Relaxed structures from a DFT study of Zn on Ga's site next to Zn on Ga's site in GaN (P63mc)

They can include metastable forms, forms that only their symmetry keeps from distorting, and reference structures, such as a clean host or a free molecule. Many lattices were held, and may come from another functional. Learned potentials proposed many of the starting structures, and made any amorphous part.

A supercell with the defect (76 Ga, 78 N and 2 Zn atoms, net moment 2 μB), relaxed in HSE06:
156
Lattice="11.1438 -2.7574 5.1846 -1.592 -8.2721 10.3692 6.3679 -5.5148 -10.3692" pbc="T T T"
N 7.961 -6.443 -8.413
Ga 6.366 -7.353 -7.775
N 6.367 -7.353 -5.824
N 9.554 -7.354 -5.822
N 12.74 -7.354 -5.822
N 4.768 -4.601 -5.811
Ga 6.368 -9.19 -5.188
Ga 4.774 -6.436 -5.182
Ga 7.961 -6.437 -5.179
Ga 11.148 -6.436 -5.182
N 6.368 -9.184 -3.245
N 9.555 -9.189 -3.237
N 12.736 -9.193 -3.231
N 15.919 -9.197 -3.23
N 4.774 -6.436 -3.228
N 7.961 -6.436 -3.225
N 11.146 -6.436 -3.228
N 3.182 -3.68 -3.229
N 6.366 -3.677 -3.229
Ga 4.778 -10.098 -2.585
Ga 7.957 -10.098 -2.585
Ga 11.141 -10.11 -2.593
Ga 14.327 -10.111 -2.593
Ga 6.368 -7.352 -2.591
Ga 9.553 -7.354 -2.591
Ga 12.739 -7.354 -2.594
Ga 15.929 -7.352 -2.588
Ga 4.777 -4.596 -2.595
Ga 7.961 -4.594 -2.597
N 6.368 -12.946 -0.698
N 4.784 -10.029 -0.666
N 7.955 -10.03 -0.665
N 11.139 -10.11 -0.638
N 14.326 -10.111 -0.639
N 12.736 -7.354 -0.639
N 3.178 -7.337 -0.639
N 6.369 -7.321 -0.639
N 9.559 -7.338 -0.637
N 4.778 -4.591 -0.639
N 7.964 -4.589 -0.64
N 11.146 -4.593 -0.644
N 3.189 -1.852 -0.64
Ga 11.129 -11.952 0
Zn 4.762 -11.898 0.042
Zn 7.976 -11.899 0.043
Ga 14.325 -11.947 -0.001
Ga 3.191 -9.184 -0.003
Ga 6.369 -9.176 -0.002
Ga 9.546 -9.184 -0.002
Ga 12.733 -9.193 -0.002
Ga 4.772 -6.43 0
Ga 7.967 -6.426 0
Ga 11.15 -6.429 -0.002
Ga 14.328 -6.436 0
Ga 3.184 -3.687 0.002
Ga 6.372 -3.679 0.001
Ga 1.593 -0.954 0.012
N 14.324 -11.946 1.947
N 9.556 -3.68 1.947
N 9.555 -14.712 1.956
N 4.78 -11.951 2.028
N 7.958 -11.952 2.029
N 11.142 -11.952 1.954
N 3.187 -9.188 1.953
N 6.369 -9.183 1.955
N 9.55 -9.19 1.954
N 12.732 -9.193 1.953
N 1.591 -6.433 1.953
N 4.775 -6.431 1.953
N 7.962 -6.432 1.953
N 11.145 -6.436 1.953
N 3.184 -3.68 1.953
N 6.371 -3.679 1.954
Ga 6.368 -12.862 2.604
Ga 9.544 -12.867 2.598
Ga 12.737 -12.868 2.59
Ga 4.781 -10.114 2.596
Ga 7.954 -10.115 2.597
Ga 11.138 -10.113 2.589
Ga 14.325 -10.111 2.591
Ga 3.184 -7.352 2.59
Ga 9.551 -7.354 2.59
Ga 12.734 -7.356 2.591
Ga 6.368 -7.35 2.592
Ga 1.592 -4.595 2.591
Ga 4.778 -4.594 2.593
Ga 7.965 -4.593 2.593
Ga 11.145 -4.596 2.588
Ga 3.187 -1.838 2.595
Ga 6.373 -1.838 2.593
N 14.306 -15.66 4.52
N 12.743 -12.867 4.545
N 1.594 -10.113 4.541
N 11.142 -10.112 4.545
N 3.183 -7.351 4.544
N 6.366 -7.351 4.546
N 9.55 -7.356 4.545
N 12.734 -7.354 4.546
N 1.593 -4.593 4.542
N 4.778 -4.595 4.544
N 7.959 -4.604 4.546
N 11.141 -4.609 4.543
N 6.368 -12.877 4.57
N 9.562 -12.873 4.559
N 4.776 -10.103 4.557
N 7.958 -10.103 4.558
Ga 12.752 -14.709 5.183
Ga 4.775 -11.95 5.179
Ga 7.962 -11.951 5.178
Ga 11.149 -11.953 5.185
Ga 3.183 -9.191 5.183
Ga 6.366 -9.19 5.189
Ga 9.551 -9.195 5.185
Ga 12.729 -9.191 5.184
Ga 1.593 -6.429 5.181
Ga 4.775 -6.433 5.184
Ga 7.958 -6.439 5.185
Ga 11.14 -6.444 5.186
Ga 3.186 -3.676 5.184
Ga 6.372 -3.677 5.184
Ga 9.555 -3.677 5.186
N 12.738 -14.71 7.137
N 7.962 -11.948 7.139
N 11.148 -11.949 7.14
N 3.18 -9.195 7.134
N 6.366 -9.19 7.144
N 9.553 -9.192 7.139
N 1.592 -6.428 7.133
N 4.773 -6.433 7.134
N 7.957 -6.437 7.138
N 11.143 -6.437 7.137
Ga 0 -7.357 7.747
Ga 9.553 -12.868 7.771
Ga 12.743 -12.87 7.771
Ga 1.592 -10.112 7.773
Ga 4.773 -10.111 7.776
Ga 7.958 -10.111 7.774
Ga 11.144 -10.111 7.775
Ga 3.179 -7.354 7.781
Ga 6.362 -7.352 7.778
Ga 9.549 -7.354 7.775
N 4.778 -10.117 9.731
N 7.961 -10.107 9.729
N 11.145 -10.108 9.729
N 3.207 -7.388 9.706
N 6.365 -7.351 9.73
N 9.55 -7.35 9.726
Ga 11.148 -11.951 10.357
Ga 7.965 -11.945 10.366
Ga 3.184 -9.193 10.371
Ga 6.367 -9.19 10.367
Ga 9.552 -9.186 10.365
N 11.145 -11.96 12.306
N 6.37 -9.191 12.319
N 9.552 -9.185 12.317
Ga 7.964 -10.11 12.965
